Simulation summary

Formula & Space group & Functional & Result \\
\hline
Pd$_{21}$Ge$_{8}$ & I4$_{1}$/a & r2SCAN & elastic constant C$_{16}$ 12.4 GPa \\
Y3Ni2Zn4 & C2/m & r2SCAN & elastic constant C$_{44}$ 22.9 GPa; elastic constant C$_{55}$ 21.4 GPa; elastic constant C$_{66}$ 28.0 GPa; elastic constant C$_{15}$ -8.7 GPa; elastic constant C$_{25}$ -13.0 GPa; elastic constant C$_{35}$ -15.9 GPa \\
Ba$_{3}$Sr(C$_{2}$O$_{4}$)$_{4}$ & P1 & r2SCAN & elastic constant C$_{24}$ 0.3 GPa; elastic constant C$_{25}$ 1.2 GPa; elastic constant C$_{26}$ 1.1 GPa; elastic constant C$_{34}$ 1.6 GPa; elastic constant C$_{35}$ -2.5 GPa; elastic constant C$_{36}$ -3.7 GPa \\
YbGa2Se4 & Cccm & r²SCAN+rVV10 & elastic constant C$_{44}$ 12.4 GPa; elastic constant C$_{55}$ 26.4 GPa; elastic constant C$_{66}$ 28.3 GPa \\
SrAuAs & P-6m2 & r²SCAN+rVV10 & elastic constant C$_{11}$ 151 GPa; elastic constant C$_{12}$ 65.3 GPa; elastic constant C$_{13}$ 29.2 GPa; elastic constant C$_{33}$ 84.8 GPa; elastic constant C$_{44}$ 29.7 GPa \\
SrMgZn2Ga & Imm2 & r2SCAN & elastic constant C$_{44}$ 34.3 GPa; elastic constant C$_{55}$ 34.0 GPa; elastic constant C$_{66}$ 27.6 GPa \\
PdSnSe$_{2}$ & Pmn2$_{1}$ & r2SCAN & elastic constant C$_{11}$ 91.7 GPa; elastic constant C$_{12}$ 55.5 GPa; elastic constant C$_{13}$ 64.9 GPa; elastic constant C$_{22}$ 132 GPa; elastic constant C$_{23}$ 60.2 GPa; elastic constant C$_{33}$ 113 GPa \\
C$_{11}$H$_{16}$Cl$_{2}$CuN$_{4}$ & P$\bar{1}$ & r²SCAN+rVV10 & elastic constant C$_{24}$ -9.5 GPa; elastic constant C$_{25}$ 0.6 GPa; elastic constant C$_{26}$ -1.9 GPa; elastic constant C$_{34}$ -14.1 GPa; elastic constant C$_{35}$ 2.3 GPa; elastic constant C$_{36}$ -1.0 GPa \\
ScS & P63/mmc & r2SCAN & elastic constant C$_{11}$ 171 GPa; elastic constant C$_{12}$ 70.1 GPa; elastic constant C$_{13}$ 73.4 GPa; elastic constant C$_{33}$ 194 GPa; elastic constant C$_{44}$ 89.9 GPa \\
orthorhombic Cr$_{2}$Mo$_{3}$O$_{12}$ & Pbcn & r²SCAN+U & elastic constant C$_{11}$ 71.0 GPa; elastic constant C$_{12}$ 7.0 GPa; elastic constant C$_{13}$ -0.7 GPa; elastic constant C$_{22}$ 120 GPa; elastic constant C$_{23}$ 46.6 GPa; elastic constant C$_{33}$ 113 GPa \\
Ag$_{2}$Al$_{7}$ & P$\bar{3}$1m & r2SCAN & elastic constant C$_{11}$ 143 GPa; elastic constant C$_{12}$ 61.9 GPa; elastic constant C$_{13}$ 79.9 GPa; elastic constant C$_{33}$ 137 GPa; elastic constant C$_{44}$ 46.3 GPa; elastic constant C$_{15}$ -13.9 GPa \\
Cr2GaC & R3m & r2SCAN & elastic constant C$_{11}$ 286 GPa; elastic constant C$_{12}$ 59.8 GPa; elastic constant C$_{13}$ 80.1 GPa; elastic constant C$_{33}$ 281 GPa; elastic constant C$_{44}$ 109 GPa; elastic constant C$_{14}$ -10.2 GPa \\
CaIn$_{3}$Bi$_{4}$ & C2/m & r²SCAN+rVV10 & elastic constant C$_{44}$ 20.3 GPa; elastic constant C$_{55}$ 12.1 GPa; elastic constant C$_{66}$ 17.5 GPa; elastic constant C$_{15}$ -6.4 GPa; elastic constant C$_{25}$ -0.5 GPa; elastic constant C$_{35}$ 1.4 GPa \\
Sc2Te3 & Immm & r²SCAN+rVV10 & elastic constant C$_{44}$ 19.9 GPa; elastic constant C$_{55}$ 32.8 GPa; elastic constant C$_{66}$ 24.9 GPa \\
KGaAs$_{2}$O$_{7}$ & P$\bar{1}$ & r2SCAN & elastic constant C$_{45}$ -4.5 GPa; elastic constant C$_{46}$ -3.9 GPa; elastic constant C$_{56}$ -0.2 GPa \\
La$_{17}$Al$_{4}$Si$_{9}$N$_{33}$ & F$\bar{4}$3m & r2SCAN & elastic constant C$_{11}$ 233 GPa; elastic constant C$_{12}$ 103 GPa; elastic constant C$_{44}$ 67.4 GPa \\
La$_{4}$Bi$_{2}$PN$_{2}$ & C2/m & r²SCAN+rVV10 & elastic constant C$_{11}$ 63.3 GPa; elastic constant C$_{12}$ 23.4 GPa; elastic constant C$_{13}$ 15.8 GPa; elastic constant C$_{22}$ 78.2 GPa; elastic constant C$_{23}$ 46.1 GPa; elastic constant C$_{33}$ 62.1 GPa \\
BaCuZn$_{2}$F$_{8}$ & P$\bar{1}$ & r2SCAN & elastic constant C$_{24}$ -11.0 GPa; elastic constant C$_{25}$ 2.5 GPa; elastic constant C$_{26}$ -14.2 GPa; elastic constant C$_{34}$ -7.4 GPa; elastic constant C$_{35}$ -2.8 GPa; elastic constant C$_{36}$ -3.3 GPa \\
Sc$_{4}$Ni$_{3}$Rh & Pmmm & r2SCAN & elastic constant C$_{44}$ 42.9 GPa; elastic constant C$_{55}$ 51.9 GPa; elastic constant C$_{66}$ 51.9 GPa \\
Sr$_{3}$CaCu$_{2}$O$_{6}$ & Cm & r2SCAN & elastic constant C$_{44}$ 51.4 GPa; elastic constant C$_{55}$ 53.1 GPa; elastic constant C$_{66}$ 82.2 GPa; elastic constant C$_{15}$ 19.6 GPa; elastic constant C$_{25}$ 11.5 GPa; elastic constant C$_{35}$ -4.3 GPa \\
Mn$_{6}$Ga$_{5}$ & P6$_{3}$/mmc & r2SCAN & elastic constant C$_{11}$ 172 GPa; elastic constant C$_{12}$ 48.7 GPa; elastic constant C$_{13}$ 33.8 GPa; elastic constant C$_{33}$ 173 GPa; elastic constant C$_{44}$ 60.1 GPa \\
C25H27N3O4 & P1 & r²SCAN+rVV10 & elastic constant C$_{24}$ -2.4 GPa; elastic constant C$_{25}$ 0.8 GPa; elastic constant C$_{26}$ 1.2 GPa; elastic constant C$_{34}$ -0.3 GPa; elastic constant C$_{35}$ 2.9 GPa; elastic constant C$_{36}$ 1.3 GPa \\
C$_{2}$H$_{10}$N$_{2}$O$_{12}$S$_{4}$Zn$_{3}$ & C2/c & r²SCAN+rVV10 & elastic constant C$_{11}$ 36.7 GPa; elastic constant C$_{12}$ 17.1 GPa; elastic constant C$_{13}$ 16.1 GPa; elastic constant C$_{22}$ 60.4 GPa; elastic constant C$_{23}$ 26.2 GPa; elastic constant C$_{33}$ 43.7 GPa \\
ZrNiBN & P4/nmm & r2SCAN & elastic constant C$_{11}$ 384 GPa; elastic constant C$_{12}$ 197 GPa; elastic constant C$_{13}$ 153 GPa; elastic constant C$_{33}$ 537 GPa; elastic constant C$_{44}$ 158 GPa; elastic constant C$_{66}$ 197 GPa \\